{"formula": "V2Pd3", "sg": "I4/mmm", "case": "(101) surface plane, a half-occupied layer of Pd termination above Pd and V", "xc": "DFT (r2SCAN)", "surface energy [J/m²]": 1.98}